First-principles data

When the transition state of the gas-phase protolysis RuF5 + HCOOH → Ru(HCOO)F4 + HF (quartet path) is calculated with ωB97X-D3(BJ), the Ru-F distance (breaking bond) is 2.49 Å, the Ru-F Mayer bond order (breaking bond) is 0.22, the H-O distance (breaking bond) is 1.80 Å, the H-O Mayer bond order (breaking bond) is 0.02, the Ru-O distance (forming bond) is 2.02 Å and the Ru-O Mayer bond order (forming bond) is 0.99. When the product complex of the gas-phase protolysis RuF5 + H2O2 → Ru(OOH)F4 + HF (quartet) is calculated with ωB97X-D3(BJ), the Ru-F distance (bond that the reaction breaks) is 2.19 Å, the Ru-F Mayer bond order (bond that the reaction breaks) is 0.32, the H-O distance (bond that the reaction breaks) is 3.95 Å, the H-O Mayer bond order (bond that the reaction breaks) is 0.00, the Ru-O distance (bond that the reaction forms) is 2.05 Å and the Ru-O Mayer bond order (bond that the reaction forms) is 0.63.